Simulation summary

## 1T-HfS2 in P-3m1, As(Hf) center
DD-RSH-CAM results
nearest-neighbour distance dNN of As (neighbour: S), charge 0: 2.44 Å
off-center distance of the As dopant, charge state 0: 0.01 Å
nearest-neighbour distance dNN of As (neighbour: S), charge -1: 2.50 Å
off-center distance of the As dopant, charge state -1: 0.01 Å